## La3GaO (space group No. 12), (010) facet, 8.7 Å film
r2SCAN meta-GGA results
electronic density of states near the Fermi level (within about 0.2 eV): 0.882 states/eV per atom

## AgIn8 (space group I4/mmm), (100) surface, 4.9 Å film
DFT-LDA results
remark: doubtful
electronic density of states near the Fermi level (within about 0.2 eV): 0.758 states/eV per atom

## UAs (space group Pm-3m), (110) surface, 9.8 Å film
r2SCAN+SOC results
electronic density of states near the Fermi level (within about 0.2 eV): 0.898 states/eV per atom
largest local spin magnetic moment μ_spin: 2.704 μB
maximum absolute m_orb over all atomic sites: 1.211 μB

## CaRhBi (space group No. 62), (110) facet, 7.9 Å film
GGA-PBEsol results
electronic density of states near the Fermi level (within about 0.2 eV): 0.798 states/eV per atom

## HfCrAl4 (space group No. 51), (001) facet, 6.6 Å film
r2SCAN meta-GGA results
electronic density of states near the Fermi level (within about 0.2 eV): 0.396 states/eV per atom
largest local spin magnetic moment μ_spin: 3.300 μB

## TiV4Pt5 (space group No. 123), (110) facet, 7.6 Å film
GGA-PBEsol results
electronic density of states near the Fermi level (within about 0.2 eV): 1.302 states/eV per atom

## YCo2Si2 (space group No. 139), (100) facet, 9.6 Å film
SCAN+rVV10 results
electronic density of states near the Fermi level (within about 0.2 eV): 0.676 states/eV per atom

## NbPt3Al2 (space group No. 123)
HSEsol+SOC results
electronic density of states near the Fermi level (within about 0.2 eV): 0.334 states/eV per atom

## Mg3Sc3Pd2Au, (10-10)-oriented slab, about 12 Å thick (on the ordered crystal's own axes), with Cd for the outermost Mg
GAM results
electronic density of states near the Fermi level (within about 0.2 eV): 0.938 states/eV per atom

## La2Rh2In (space group No. 127), (100) facet, 3.8 Å film
optB88-vdW results
electronic density of states near the Fermi level (within about 0.2 eV): 0.714 states/eV per atom

## Sr4RhAg, (010)-oriented slab, about 14 Å thick (on the ordered crystal's own axes), with Ba for the outermost Sr
GGA-PBEsol results
electronic density of states near the Fermi level (within about 0.2 eV): 0.727 states/eV per atom

## L21 VNi2Ga, (110) facet, 8.1 Å film
GGA-PBEsol results
electronic density of states near the Fermi level (within about 0.2 eV): 1.004 states/eV per atom

## Mn4AlSnC2 (space group P-6m2), (11-20) surface, 5.9 Å film
r2SCAN meta-GGA results
remark: not the ground state
electronic density of states near the Fermi level (within about 0.2 eV): 0.452 states/eV per atom
spin polarisation near the Fermi level: -19.98 %
largest local spin magnetic moment μ_spin: 3.144 μB

## MgSc2B6 (space group No. 191), (10-10) facet, 4.7 Å film
mBEEF results
electronic density of states near the Fermi level (within about 0.2 eV): 0.492 states/eV per atom

## V2MoO6 (space group No. 136), (100) facet, 4.7 Å film
GGA-PBEsol results
electronic density of states near the Fermi level (within about 0.2 eV): 0.400 states/eV per atom

## La4InGa2 (space group No. 166)
r2SCAN meta-GGA results
electronic density of states near the Fermi level (within about 0.2 eV): 0.991 states/eV per atom